First-principles data

Si, ruthenium in an interstitial position (Ru_i), charge 0, spin 1, about Td symmetry, nucleus: Si with 4 Si at 2.35 to 2.39 Å and 1 Ru at 2.74 Å, 2.74 Å from the atom with the most spin, mean of 6 alike
functional: PBEsol on HSE06 geometries
remark: the isotropic part lacks core polarization
A_iso(²⁹Si): 1.24 MHz
²⁹Si anisotropic HFCC A_aniso (A∥ = A_iso + 2A_aniso): 0.60 MHz

4H-SiC, titanium substitutional on silicon neighboring a vacancy on the silicon sublattice (Ti_Si–V_Si), 4H polytype, charge -2, spin 1, on the hexagonal site of Si and the quasi-cubic site of Si, about Cs symmetry, nucleus: Si with 4 C at 1.83 to 1.91 Å, 1.83 Å from the atom with the most spin, mean of 2 alike, the highest in isotropic coupling's size of 3 such
functional: DFT-HSE06
remark: the isotropic part lacks core polarization
A_iso(²⁹Si): 13.0 MHz
²⁹Si anisotropic HFCC A_aniso (A∥ = A_iso + 2A_aniso): 0.13 MHz

beta-Si3N4, oxygen substitutional on nitrogen neighboring a phosphorus substitutional on silicon (O_N–P_Si), charge +1, spin 1/2, on the N site with 3 Si at a mean 1.73 Å, about Cs symmetry, nucleus: Si with 4 N at 1.71 to 1.79 Å, 2.76 Å from the atom with the most spin, mean of 2 alike
functional: DD-PBE0 on HSE06 geometries
remark: this charge is never the stable one; the isotropic part lacks core polarization
A_iso(²⁹Si): -5.10 MHz
²⁹Si anisotropic HFCC A_aniso (A∥ = A_iso + 2A_aniso): -1.33 MHz